Simulation summary

r2SCAN + harmonic transition-state theory run on SiO₂ on strained Si₀.₅Ge₀.₅(001), lattice-matched in-plane to Si, Si dangling bond (backed by two Si and one Ge, a centre of the Pb family) near the interface, 0.9 Å into the Si0.5Ge0.5 from interface 1, total charge 0, reaction: Si-F + H2O → Si-OH + HF (remark: one path at one site in one model; the reactants have a lower arrangement; only H's modes are counted, with one too many at the saddle; no tunnelling; not checked against measurements) finished: kf,H/kf,D at 125 °C = 2.3, kf,H/kf,D at 400 °C = 1.6
r2SCAN + harmonic transition-state theory run on near-interface C dangling bond with three Si back-bonds at Al₂O₃/4H-SiC(0001), 0.9 Å into the 4H-SiC from interface 2, the C face, (000-1), of 4H-SiC against Al2O3, total charge 0, reaction: C-H → bare C + H in a nearby bond (remark: one path at one site in one model; may include a change elsewhere in the stack; only H's modes are counted; no tunnelling; the same calculation in HSE06 missed its lab check) finished: kf,H/kf,D at 125 °C = 3.6, kf,H/kf,D at 400 °C = 2.2, hydrogen-to-deuterium isotope effect on the backward reaction rate at 125 °C = 3.4, hydrogen-to-deuterium isotope effect on the backward reaction rate at 400 °C = 2.2